Calculated properties

- La2RuPd (Amm2): DFT-HSE06 calculated band-gap energy 0.00 eV
- Mg-La-Cu compound MgLaCu2 (Fm-3m), ε_biax = +2.4% in the (111) plane: HSE12s (remark: doubtful) E(ε) − E(0) 2.891 meV atom⁻¹